gas-phase dissociative ionization e⁻ + CrMe2 → CrMe⁺ + CH3 + 2 e⁻ by r²SCAN-D4//ωB97X-D3(BJ) (remark: not checked against measurements) => thermochemical reaction threshold ΔE(0 K) 9.46 eV
Co(CO)<sub>3</sub>(NO) adsorbed on hydroxylated monoclinic ZrO<sub>2</sub>(-111) with 4.5 × 10¹⁴ bridging OH per cm², molecularly adsorbed at 0.75 per nm² by RPBE-D3//r²SCAN+rVV10 (remark: not checked against measurements) => binding energy to the surface (negative if bound) -0.42 eV
the aqueous cleavage of the Ga-P bond of Ga(OH)2(H2O)-PH2 (a cluster model of GaP) by acid hydrolysis with H3O⁺, 4 further explicit waters, etchant at 1 mol/L, hydrolysis by ωB97M-V/C-PCM//B3LYP-D4 (remark: this method missed its lab check; the metal has fewer neighbors than in many solids, so may react far more easily than its film; the metal may hold too few waters; ωB97M-V's barriers on metals are below measured ones) => Gibbs free energy barrier at 25 °C (largest rise from the reactants or any preceding minimum) 67.7 kJ/mol, decadic logarithm of the Eyring–Polanyi rate per bond in s⁻¹ at 25 °C with etchant at 1 mol dm⁻³ 0.9
gaseous IrCp(CO)(NH3), name: ammine(carbonyl)(cyclopentadienyl)iridium by B2GP-PLYP-D3(BJ)//ωB97X-D3(BJ) (remark: not checked against measurements) => vertical ionization energy 6.29 eV, adiabatic ionisation potential (AIP) 6.16 eV, adiabatic EA (anion relaxes to weakly associated fragments) 0.40 eV, vertical detachment energy of the anion (weakly bound fragments) 2.19 eV
amorphous In<sub>3</sub>GaZn<sub>2</sub>O<sub>8</sub> capped with amorphous HfO<sub>2</sub>, Hf atom (bonded to 7 O at 2.05 to 2.37 Å; 5.8 Å into the amorphous HfO2 from the interface) in a stack by HSE (remark: one small model of the interface) => net charge on Hf from ground-state IAO population analysis 1.53 e
gas-phase dissociation AlH2(tBu)⁻ → AlH2⁻ + tBu by ωB97M-V//ωB97X-D3(BJ) (remark: not checked against measurements) => fragmentation energy at 0 K 2.12 eV
gas-phase dissociative ionization e⁻ + YCp3 → YCp2⁺ + Cp + 2 e⁻ by B2GP-PLYP-D3(BJ)//ωB97X-D3(BJ) (remark: not checked against measurements) => thermochemical reaction threshold ΔE(0 K) 8.96 eV
isolated neutral Cs–Cs atom pair, lowest electronic state found, relative to the separated-atom limit by scalar-relativistic r²SCAN (remark: not checked against measurements) => E<sub>int</sub> at R = 0.8 Å 825.5 eV, E<sub>int</sub> at R = 0.9 Å 539.0 eV, E<sub>int</sub> at R = 1 Å 361.6 eV, E<sub>int</sub> at R = 1.1 Å 251.9 eV, E<sub>int</sub> at R = 1.2 Å 180.7 eV, E<sub>int</sub> at R = 1.3 Å 132.2 eV
gaseous In(NCO)3, name: tris(isocyanato)indium by binary-encounter-Bethe (BEB) theory on Hartree-Fock orbitals with an ωB97M-V threshold (remark: not checked against measurements) => total ionization cross section at an incident electron energy of 12 eV 0.103 Å², total ionization cross section at an incident electron energy of 15 eV 1.07 Å², total ionization cross section at an incident electron energy of 20 eV 3.19 Å², total ionization cross section at an incident electron energy of 30 eV 7.73 Å², total ionization cross section at an incident electron energy of 50 eV 12.6 Å², total ionization cross section at an incident electron energy of 70 eV 14.4 Å²
NbHBr<sub>4</sub>···Al(CH<sub>3</sub>)<sub>2</sub>Br product complex formed by gas-phase ligand exchange between NbBr<sub>5</sub> and AlH(CH<sub>3</sub>)<sub>2</sub>, spin singlet by ωB97X-D3(BJ) => d(Nb–Br) for the bond broken by the reaction 2.70 angstrom, Mayer bond order of the reaction's scissile Nb–Br bond 0.65, d(Al–H) for the bond broken by the reaction 2.90 angstrom, Mayer bond order of the reaction's scissile Al–H bond 0.00, r(Nb–H) for the bond made in the reaction 1.71 angstrom, Mayer bond order of the Nb–H bond formed in the reaction 0.92
second transition state for In–O bond cleavage in the In<sub>2</sub>O<sub>3</sub> cluster model In(OH)<sub>2</sub>(H<sub>2</sub>O)-OIn(OH)<sub>2</sub>(H<sub>2</sub>O) by HF and H<sub>3</sub>O⁺ in aqueous solution, 3 further explicit waters, etchant at 1 mol/L, its parts already together, a path on which the metal first binds the new group; at this point: In-O breaks and H transfer by ωB97M-V/SMD//B3LYP-D4 => Wiberg bond index (WBI) for the In-O bond to the departing group 0.08, IAO partial charge of the central In 1.69 e, IAO atomic charge on the departing O atom -0.91 e
amorphous InGaZnO_x (In/Ga/Zn molar ratio 3/1/1), O atom (bonded to 3 In and 1 Ga; 3.24 Å from the defect) at interstitial H (charge -1; as a hydroxyl; nearest metals In at 2.4 Å, In at 2.5 Å, In at 2.9 Å, Ga at 2.9 Å and Ga at 3.3 Å) by HSE06 on r²SCAN geometries (remark: such values missed their lab check; a learned potential made the glass; metals trap two of the electrons, and in HSE06 such forms are almost never as stable as charge +1) => ¹⁷O NMR quadrupolar coupling parameter C_Q 3.22 MHz
gas-phase addition pathway from WOF<sub>4</sub> + BH<sub>3</sub> to WH(BH<sub>2</sub>O)F<sub>4</sub> by ωB97X-D3(BJ) => S(products) − S(reactants) at 298 K and 1 bar -115.8 J/(mol K), zero-point energy difference (products minus reactants) 9.9 kJ/mol
alpha-quartz SiO2 (space group P3221), interstitial O, in its lowest form at each charge by r²SCAN (remark: the supercell may bias an open shell's anisotropy; not checked against measurements) => strain derivative of the defect formation energy, dE_f/dε, for biaxial tension in the (001) plane, q = -1, E<sub>F</sub> at the VBM -30 meV/%, strain sensitivity of the defect formation energy under [100] uniaxial tensile stress, signed minimum over orientations (q = -1, Fermi level at VBM) -35 meV/%, strain coefficient of the formation energy (tension positive) for uniaxial loading along [100] with free lateral relaxation, most positive over orientations, charge -1, Fermi level at E<sub>V</sub> 14 meV/%
gas-phase reaction Si(OCH3)3(CH2CH2CH3) + HOSiH2OSiH2OH → Si(OCH3)2(CH2CH2CH3)(OSiH2OSiH2OH) + CH3OH, second reactant: a molecular model of a pair of neighbouring silanols; surface modeled: silica by transition-state theory with Eckart tunneling on ωB97M-V//ωB97X-D3(BJ) (remark: not checked against measurements; a proton relay through the neighboring OH wasn't searched, and can be far lower) => log10 of the reaction efficiency k/k<sub>coll</sub> at 100 °C in the high-pressure limit -15.8, log10 of the reaction efficiency k/k<sub>coll</sub> at 200 °C in the high-pressure limit -14.2, log10 of the reaction efficiency k/k<sub>coll</sub> at 300 °C in the high-pressure limit -13.2, log10 of the reaction efficiency k/k<sub>coll</sub> at 400 °C in the high-pressure limit -12.4
bare W(110) slab, reaction [C2H3O2]* + Zr(NMe2)4 → NMe2* + [C2H3O2]Zr(NMe2)3* (Zr(NMe2)4 = tetrakis(dimethylamido)zirconium) at a full inhibitor layer of acetic acid (bound by AcOH → C2H3O2* + ½ H2; 7.4 per nm²), 1.48 nm² surface unit cell, gas-phase pressure of 10 Pa by transition-state theory on rev-vdW-DF2//r²SCAN+rVV10 (remark: not checked against measurements; from a constrained structure, not a true saddle; with estimated vibrations) => log10(k/s⁻¹) from the adsorbed state at 250 °C -63.2
polar orthorhombic (Pca21) HfO2 with Gd on 6.25% of the cation sites and compensating vacancies on 1.56% of the O sites, (111) film at +2% biaxial strain, one quasi-random Hf30Gd2O63 cell, single domain, axis 1 the long one and 3 along the polarization as counted from fluorite by LDA (remark: not checked against measurements) => e<sub>33</sub> -1.35 C m⁻², e<sub>31</sub> -1.69 C m⁻², e<sub>32</sub> -1.52 C m⁻², e<sub>15</sub> -0.23 C m⁻², e<sub>24</sub> 0.74 C m⁻²
Mo<sub>2</sub>N(001) slab (β phase, Mo/N termination) with MoOBr<sub>2</sub> adsorbed by rev-vdW-DF2 (remark: this method missed its lab check; some starts fell apart, so it may be short-lived) => ΔE<sub>ads</sub> (negative for stable adsorption) -4.87 eV, E<sub>form</sub> using solid Mo and HBr, H<sub>2</sub>O and H<sub>2</sub> gases as references -3.94 eV
wurtzite-type GaN with scandium substituted on 50% of the cation sites, (0001)-oriented film at -3% biaxial strain, single Ga<sub>24</sub>Sc<sub>24</sub>N<sub>48</sub> special quasirandom structure by r²SCAN+rVV10 (remark: this method missed its lab check) => ordinary component of the high-frequency dielectric tensor, E ⊥ c 5.81, high-frequency dielectric constant parallel to the c axis 6.02
one Na atom inserted into a silicon-rich a-SiN:H network containing 13% hydrogen, Fermi energy at midgap by r²SCAN+rVV10 on r²SCAN geometries (remark: not checked against measurements; the glass is a bond-switching model) => most stable charge state 1 e
CH<sub>3</sub>C(O)CHC(CH<sub>2</sub>)O* → CH<sub>2</sub>C(O)CHC(CH<sub>2</sub>)O* + H* on Ni(111) by r²SCAN+rVV10//rev-vdW-DF2 (remark: not checked against measurements) => energy of reaction with all species adsorbed separately -0.01 eV
undercoordinated Si atom with three C neighbours near the interface of 4H-SiC/SiO<sub>2</sub> on the polar faces of the 4H-SiC, 0.8 Å into the 4H-SiC from interface 1, the Si face, (0001), of 4H-SiC against SiO2, total charge 0, reaction: Si• + H2 → Si-H + H by r²SCAN+rVV10 + transition-state theory with a kT/h prefactor (remark: one path at one site in one model; the released atom ends up bonded, not free; the same calculation in HSE06 missed its lab check) => log10 of the zero-point-energy-corrected forward reaction frequency in Hz (s⁻¹) at 125 °C 2.8, log10 of the zero-point-energy-corrected forward reaction frequency in Hz (s⁻¹) at 400 °C 7.2, log10 of the backward rate constant in s⁻¹, including ZPE correction, at 125 °C -10.9, log10 of the backward rate constant in s⁻¹, including ZPE correction, at 400 °C -1.0
4H-SiC (space group P63mc), As on Si's site next to O on C's site, 4H polytype, charge +2, spin 1/2, on the hexagonal site of C and the quasi-cubic site of Si, about Cs symmetry, nucleus: As with 3 C at 1.90 Å, part of the defect and with the most spin by PBEsol on HSE06 geometries (remark: the isotropic part lacks core polarization; in a test radical the isotropic part was over 25% off the all-electron value) => ⁷⁵As isotropic hyperfine coupling constant a<sub>iso</sub> 857 MHz, ⁷⁵As anisotropic hyperfine constant b (A∥ = a + 2b) 168 MHz
β-Si<sub>3</sub>N<sub>4</sub>(0001) with 6.0 OH/nm² and 6.0 NH/nm², reaction O-H* + HfCp2Cl2 → O-Hf(C5H5)Cl2* + CpH (HfCp2Cl2 = dichlorobis(cyclopentadienyl)hafnium), 1.50 nm² surface unit cell, gas-phase pressure of 10 Pa by transition-state theory on HSE06-D3(BJ)//r²SCAN+rVV10 (remark: r2SCAN+rVV10 missed its lab check on sticking probabilities; the slab has a lower form; with estimated vibrations) => log10 of the site-normalised net rate (s⁻¹) at 150 °C, parallel reactions not considered -11.1, log10 of the site-normalised net rate (s⁻¹) at 250 °C, parallel reactions not considered -9.2, log10 of the site-normalised net rate (s⁻¹) at 350 °C, parallel reactions not considered -7.9, log10 of the site-normalised net rate (s⁻¹) at 450 °C, parallel reactions not considered -6.9
gas-phase adduct of TaCl<sub>5</sub> with CH<sub>3</sub>OH preceding protonolysis to Ta(CH<sub>3</sub>O)Cl<sub>4</sub> and HCl, spin singlet by PW6B95-D3(BJ)//ωB97X-D3(BJ) (remark: not checked against measurements) => relative enthalpy at 298 K (vs. separated reactants) -83.3 kJ/mol
organosilicate glass (SiCOH) in porous form (methyl:Si = 2:3, cell formula Si<sub>27</sub>C<sub>18</sub>O<sub>45</sub>H<sub>54</sub>), reaction Si-CH3 + HCl → Si-Cl + CH4 of one molecule with one Si-CH3 bond, pre-reactive complex, one typical scissile bond (1.84 Å), attack at Si bearing 3 O and 1 C, leaving-group C attached to 3 H and 1 Si at 111°, 111° and 112° to the scissile bond by r²SCAN+rVV10 (remark: the glass is a bond-switching model) => net Bader charge of the silicon atom under attack 3.17 e, q<sub>Bader</sub>(leaving C) -0.77 e, QTAIM charge of the molecule's Cl atom -0.40 e, atoms-in-molecules (AIM) net charge of the transferred hydrogen 0.38 e
InGaZnO<sub>4</sub> (amorphous, low density, 4.75 g/cm³), O atom (bonded to 1 In and 2 Zn at 1.82 to 2.06 Å), pristine structure from quench run 5 by LAK on r²SCAN geometries (remark: such values missed their lab check; a learned potential made the glass) => ¹⁷O NMR quadrupolar coupling parameter C_Q 3.33 MHz
an adatom of W on free-standing monolayer 2H-MoSe2 by HSE (remark: the same atoms are lower as another defect; such sites, shapes and spins missed their lab check) => total spin magnetisation (q = +2) 0.0 μB, d<sub>min</sub>(W–Mo) in charge state +2 2.33 angstrom, height of tungsten above the surface atomic plane of the 2D layer (charge state +2) 0.09 angstrom, Bader charge of the W atom in charge state +2 0.85 e, total spin magnetisation (q = +1) 1 μB, d<sub>min</sub>(W–Mo) in charge state +1 2.32 angstrom
anatase TiO<sub>2</sub>(101) covered with 10.3 F per nm², reaction Ti* + 4 F* + 3 Sn(acac)2(g) → Ti vacancy + TiF(acac)3(g) + 3 SnF(acac)(g) at a top Ti atom (originally bonded to 4 O and 2 F), surface unit cell of 1.16 nm² by HSE06-D3(BJ)//r²SCAN+rVV10 (remark: r2SCAN+rVV10 missed its lab check on which materials etch) => overall ΔE per removed atom 3.81 eV
gas-phase dissociative ionization e⁻ + AlMe2(CH2SiMe3) → AlMe(CH2SiMe3)⁺ (rearranged) + CH3 + 2 e⁻ by r²SCAN-D4//ωB97X-D3(BJ) (remark: not checked against measurements) => thermochemical reaction threshold ΔE(0 K) 8.96 eV
Mn at the Cu(111)/α-quartz SiO<sub>2</sub>(0001) coincidence interface with O-terminated SiO<sub>2</sub>, A = 0.66 nm² per solute, coincidence lattice of 4:1 surface meshes, azimuthal rotation 0°, SiO<sub>2</sub> strained by 2.8% and 2.8% by RPBE (remark: the same calculation in r2SCAN missed its lab check; an idealized interface, with no sites tried inside the SiO2; the fracture surfaces are metastable; the conductor would break within itself first; the bare oxygen-rich face may have a lower form) => Rice-Wang embrittlement energy per solute atom, signed negative for embrittlers and positive for cohesion enhancers, solute ending up on the Cu fracture surface 0.95 eV
bare Ru(0001), reaction RuO4 → RuO3* + O* at a full inhibitor layer of trimethylamine (bound by NMe3 → C3H8N* + ½ H2; 3.2 per nm²), less one molecule per cell,, 1.57 nm² cell, gas at 10 Pa by transition-state theory on rev-vdW-DF2//r²SCAN+rVV10 (remark: not checked against measurements; an unconfirmed saddle; its electronic state is in doubt; with estimated vibrations) => log10 of the site-normalised net rate (s⁻¹) at 150 °C, parallel reactions not considered 4.3, log10 of the site-normalised net rate (s⁻¹) at 250 °C, parallel reactions not considered 4.2, log10 of the site-normalised net rate (s⁻¹) at 350 °C, parallel reactions not considered 4.1